Simulation summary

r2SCAN ΔSCF on r2SCAN+rVV10 geometries gives a surface Ta atom (bonded to 5 N, and to O of the adsorbate; 0.6 Å below the adsorbate-free surface's top heavy atom; one of 4 alike) beside intact adsorbed dicobalt hexacarbonyl tert-butylacetylene on bare cubic TaN(100), distorted (coverage 0.65 per nm²) (remark: its lab check passed, but had no case like this; the thin slab distorts; the surface is metastable, as it has a lower form; a lower magnetic state wasn't used; partly dissociated, with a bond stretched by over 18%; the slab is probably too thin, so it may be 0.4 eV off) a Ta 4f7/2 BE shift from the substrate signal of 0.05 eV, a ΔBE_initial(Ta 4f7/2) vs. substrate peak of -0.02 eV and a final-state term of ΔEB(Ta 4f7/2) relative to the substrate peak of 0.07 eV. PBEsol ΔSCF on r2SCAN+rVV10 geometries predicts that a Ta atom (in C6H18N3Ta; bonded to 3 N, and to O of the surface) of the adsorbed product of the step O-Ta(NMe2)4* + H → O-Ta(NMe2)3* + HNMe2 (earlier: Ta(NMe2)5 binds at O-H and loses NMe2 as HNMe2) on silanol-terminated SiO2 (α-cristobalite, (101) face) with 4.9 single ≡Si–OH sites per nm² (coverage 0.61 per nm²) (remark: not checked against measurements; the product may have lower forms; about the mean of a spin-split line; less sure for a transition metal in a compound) has a core-level shift ΔEB of Ta 4f7/2 referenced to Ta bonded to 5 N in isolated PDMAT molecules of 0.47 eV. r2SCAN ΔSCF on r2SCAN+rVV10 geometries predicts that a Ta atom (in C8H20N2OTa; bonded to 2 N and O, and to 3 O of the surface) of the adsorbed product of the step O-Ta(NtBu)(NEt2)2* + H2O → O-Ta(NtBu)(NEt2)(OH)* + HNEt2 (earlier: Ta(NtBu)(NEt2)3 binds at O-H and loses NEt2 as HNEt2) on amorphous InGaZnO4 with a surface OH density of 6.9 nm⁻² (coverage 0.86 per nm²) (remark: not checked against measurements; one small patch, and a learned potential made the glass; the surface is metastable, as it has a lower form; the product may have lower forms; less sure for a transition metal in a compound) has a core-level Ta 4f7/2 binding-energy shift (relative to Ta bonded to 4 N in gaseous Ta(NtBu)(NEt2)3) of 0.13 eV, an initial-state part of the Ta 4f7/2 shift (relative to Ta bonded to 4 N in gaseous Ta(NtBu)(NEt2)3) of 0.84 eV and a final-state (screening) part of the Ta 4f7/2 shift (relative to Ta bonded to 4 N in gaseous Ta(NtBu)(NEt2)3) of -0.71 eV. PBEsol ΔSCF on r2SCAN+rVV10 geometries predicts that a Ta atom (in C12H29N3Ta; bonded to 3 N, and to 2 O of the surface) of the adsorbed product of the step O-H* + Ta(NtBu)(NEt2)3 → O-Ta(NtBu)(NEt2)2* + HNEt2 on amorphous Ta2O5 with 4.7 OH per nm² (coverage 0.79 per nm²) (remark: its lab check passed, but had no case like this; one small patch, and a learned potential made the glass; the surface is metastable, as it has a lower form; the product may have lower forms; less sure for a transition metal in a compound) has a Ta 4f7/2 BE shift from the substrate signal of -2.57 eV.